Simulation summary

compound, space group, system, observed, method, remark, calculated bandgap energy [eV]
BiInNbTe5, P1, -, -, r²SCAN+rVV10, without spin-orbit coupling, 0.1
AgAlTi2O6, Pnma, -, -, r²SCAN, -, 2.1
cesium monoantimonide, P21/c, -, CsSb (P212121): band gap 0.8 eV, HSE06, -, 1.1
BaSnRuO5, Pbam, -, -, r²SCAN, -, 1.5
SiSb4, P21/m, no spin, -, r²SCAN+rVV10, -, 0.0
Mn2MoIn, Fm-3m, -, -, r²SCAN, -, 0.0
ScOsO4, P21212, -, -, r²SCAN, -, 0.5